Simulation summary

| Crystal | Case | Theory | Si–O(leaving group) distance [angstrom] |
|---|---|---|---|
| second intermediate in the aqueous cleavage of the Si-O bond of SiF-O at a corner of the prism Si6O9, on the edge between its two triangles, whose other corners bear H (a cluster model of SiO2) by acid hydrolysis with H3O⁺ | 3 further explicit waters, etchant at 1 mol/L, associative path; at this point: adduct | B3LYP-D4/C-PCM | 1.697 |